| compound | symmetry | case | theory | energy of formation [eV] |
|---|---|---|---|---|
| WC-type NbN | - | neutral N vacancy, 36-atom cell, Nb-rich | PBEsol | 2.04 |
| CdZnSnO₄ | Imma, no. 74 | neutral Zn vacancy, 28-atom cell, from the pure elements | PBEsol | 5.49 |